Calculated properties

formula, symmetry, system, lab value, functional, remark, γ_surf [J/m2]
TaW2Mo4, Cm, "(010)-oriented surface, 7.9 Å film", -, PBEsol, -, 3.9
Cu3SbTe4, I-42m, "(100)-oriented surface, 15.1 Å film", -, HSE06, doubtful: it includes the strain energy of another functional's geometry, 0.5
Ba3Sr3Mg2, Immm, "(010)-oriented surface, 8.9 Å film", -, PBEsol, -, 0.4
P4N6O, Pnnm, "(010)-oriented surface, 10.3 Å film", -, HSE06, -, 1.2
Nb2WRuO8, Cmmm, "(010) surface, 3.4 Å film", -, PET-OMat-S (machine-learned potential), -, 0.8
CaZrIr2Al, I-4m2, "(100)-oriented surface, 6.3 Å film", -, HSE06, doubtful: it includes the strain energy of another functional's geometry, 1.5
Hf3O, P6322, "(11-20)-oriented surface, 8.3 Å film", -, r2SCAN, -, 2.6
ZrNiCuAl, F-43m, "(110) surface, 6.5 Å film", -, PBEsol, -, 2.0
rutile TiO2, P42/mnm, "(001) surface, 5.9 Å film", "TiO2 (rutile, P42/mnm): mean surface energy 2.2 J/m² (calorimetry)", rigid-ion Morse (force field), doubtful, 1.7
FeIr2Rh, Pmm2, "(110)-oriented surface, 4.3 Å film", -, MACE-MPA-0 (machine-learned potential), not the ground state, 2.1
Y2Ni2Ga, Immm, "(010) surface, 13.2 Å film", -, mBEEF, doubtful: it includes the strain energy of another functional's geometry, 1.3
ScPtNiGa, P63mc, "(11-20)-oriented surface, 10.4 Å film", -, PBEsol, -, 1.7
LaC8, P6/mmm, "(10-11)-oriented surface, 12.7 Å film", -, LDA, doubtful: it includes the strain energy of another functional's geometry, 1.8
Sr4ZnIn3, P4/mmm, "(110)-oriented surface, 13.9 Å film", -, HSE06, doubtful: it includes the strain energy of another functional's geometry, 0.5
Li3BrI2, Imm2, "(100)-oriented surface, 10.9 Å film", -, PET-MAD-S 1.6 (machine-learned potential), -, 0.2
Ti2CoAl, R3m, "(11-20)-oriented surface, 7.1 Å film", -, r2SCAN, doubtful, 1.6
SrCaAu2Sn2, P-3m1, "(11-20)-oriented surface, 7.2 Å film", -, HSE06, doubtful: it includes the strain energy of another functional's geometry, 0.9
MgIr2In, Fm-3m, "(110)-oriented surface, 11.1 Å film", -, PBEsol, -, 1.9
CdZnSe2, R3m, "(11-20)-oriented surface, 10.3 Å film", -, SOGGA, doubtful: it includes the strain energy of another functional's geometry, 0.3
CV2, Pbcn, "(001)-oriented surface, 12.5 Å film", -, r²SCAN+D3(BJ), -, 3.9
Au6In2Sn, C2/m, "(010) surface, 8.0 Å film", -, PET-OMat-S (machine-learned potential), -, 0.3
CuHgSI, Pna21, "(010) surface, 4.2 Å film", -, PET-OMat-S (machine-learned potential), -, 0.1
BaPdIn, P213, "(110) surface, 10.1 Å film", -, TM, doubtful: it includes the strain energy of another functional's geometry, 0.7
Sr2ZnNAs, P21/m, "(100) surface, 13.0 Å film", -, PET-OMAD-S (machine-learned potential), -, 0.6
Zr6Ru5Pd, Immm, "(001)-oriented surface, 13.8 Å film", -, PBEsol, -, 2.2
Rh2Ge, Pnma, "(100)-oriented surface, 5.4 Å film", -, HISS, doubtful: it includes the strain energy of another functional's geometry, 2.1
Ag5Cu3, I4mm, "(100)-oriented surface, 5.9 Å film", -, WC, doubtful: it includes the strain energy of another functional's geometry, 1.4
Zr4Ag, I4/m, "(110)-oriented surface, 10.0 Å film", -, r2SCAN, -, 2.2
TiZn6, R-3m, "(0001)-oriented surface, 6.9 Å film", -, r²SCAN+rVV10, -, 1.4
Pt4AuCu, P4/mmm, "(110)-oriented surface, 5.9 Å film", -, PBEsol, -, 2.1
ZrPtGe, P63mc, "(11-20)-oriented surface, 4.3 Å film", -, r²SCAN+SOC, -, 1.7
Rb2MgCl2I2, I4/mmm, "(100)-oriented surface, 10.2 Å film", -, HSE06, -, 0.2